1. amorphous HfO2 with 6.7 OH/nm², reaction [C6H5N]H* + ZnEt2 → [C6H5N]ZnEt* + C2H6 (ZnEt2 = diethylzinc) at a full inhibitor layer of aniline (bound by aniline + OH* → C6H6N* + H2O; 4.2 per nm²), A = 1.19 nm², P = 10 Pa: transition-state theory on optB88-vdW//r2SCAN+rVV10 (remark: not checked against measurements; one patch of a glass that a learned potential made; with estimated vibrations) log10 of the net rate per site in s⁻¹ at 150 °C, ignoring competing reactions -14.7, log10 of the net rate per site in s⁻¹ at 250 °C, ignoring competing reactions -12.2, log10 of the net rate per site in s⁻¹ at 350 °C, ignoring competing reactions -10.6
2. pristine (100) surface of TiN, reaction Y(MeCp)3 → Y(MeCp)2* + MeCp* (Y(MeCp)3 = tris(methylcyclopentadienyl)yttrium) at a full inhibitor layer of butanethiol (bound by BuSH → C4H9S* + ½ H2; 5.6 per nm²), A = 1.78 nm², P = 10 Pa: transition-state theory on rev-vdW-DF2//r2SCAN+rVV10 (remark: not checked against measurements; a structure isn't fully relaxed; a surface atom is drawn up, over an unknown barrier; from a constrained structure, not a true saddle; its electronic state is in doubt; the final products' energy is unknown; the reference layer relaxed to a lower form; with estimated vibrations) log10 of the net rate per site in s⁻¹ at 150 °C, ignoring competing reactions -97.2, log10 of the net rate per site in s⁻¹ at 250 °C, ignoring competing reactions -79.1, log10 of the net rate per site in s⁻¹ at 350 °C, ignoring competing reactions -66.8
3. SiO2(101) (α-cristobalite, 4.9 single SiOH/nm²), reaction Ru(PhEt)(Et-chd) → Ru(PhEt)* + Et-chd (with further changes of bonds; Ru(PhEt)(Et-chd) = (1-ethyl-1,4-cyclohexadiene)(ethylbenzene)ruthenium), A = 1.63 nm², P = 10 Pa: transition-state theory on rev-vdW-DF2//r2SCAN+rVV10 (remark: this method missed its lab check on sticking probabilities; a lower path may exist; other bonds change too; the saddle covers only part of the step; the saddle may be that of another motion; with estimated vibrations) log10 of the net rate per site in s⁻¹ at 150 °C, ignoring competing reactions -14.8, log10 of the net rate per site in s⁻¹ at 250 °C, ignoring competing reactions -12.4, log10 of the net rate per site in s⁻¹ at 350 °C, ignoring competing reactions -10.7, log10 of the net rate per site in s⁻¹ at 450 °C, ignoring competing reactions -9.5